First-principles data

| crystal | symmetry | case | theory | remark | formation enthalpy [eV] |
|---|---|---|---|---|---|
| Ta2NbC3 | P-3m1 | neutral carbon vacancy (V_C) (next to 6 Ta), 24-atom cell, from the pure elements | WC | doubtful: it includes the strain energy of another functional's geometry | 0.90 |
| CuAl3 | C2/m | neutral aluminum-on-copper antisite (Al_Cu), 48-atom cell, Cu-rich | GGA-PBEsol | doubtful | 0.28 |
| cubic zinc sulfide | - | neutral sulfur vacancy (V_S), 32-atom cell, Zn-rich | PET-OMat-S (machine-learned potential) | - | 2.05 |
| HfZr2N3 | P-3m1 | neutral native nitrogen interstitial (N_i), 24-atom cell, from the pure elements | PET-OMat-S (machine-learned potential) | - | 2.95 |
| Ga3AlP3As | P3m1 | neutral aluminum-on-phosphorus antisite (Al_P) (next to 1 Al and 3 Ga), 32-atom cell, from the pure elements | MACE-MPA-0 (machine-learned potential) | - | 2.18 |
| eta2-AlCu | - | neutral copper vacancy (V_Cu) (site 3 of 3), 30-atom cell, Cu-rich | r2SCAN+D4 | doubtful: it includes the strain energy of another functional's geometry | 0.96 |
| MgZnO2 | P3m1 | neutral zinc-on-magnesium antisite (Zn_Mg), 36-atom cell, from the pure elements | GGA-PBEsol | - | 2.44 |
| Nb2CuAl | Pmmm | neutral Nb-on-Cu antisite, 32-atom cell, from the pure elements | MACE-MPA-0 (machine-learned potential) | - | 0.40 |
| monoclinic sodium hydroxide | - | neutral sodium vacancy (V_Na), 24-atom cell, from the pure elements | SevenNet-0 (machine-learned potential) | - | 3.27 |
| PtNi3Al4 | P4/mmm | neutral aluminum-on-platinum antisite (Al_Pt), 32-atom cell, from the pure elements | r²SCAN | - | 1.74 |
| TiNbRu4Al2 | R-3m | neutral titanium vacancy (V_Ti), 32-atom cell, from the pure elements | GGA-PBE | doubtful: it includes the strain energy of another functional's geometry | 4.77 |
| YScAlN3 | P3m1 | neutral Y vacancy, 24-atom cell, from the pure elements | GGA-PBEsol | - | 7.94 |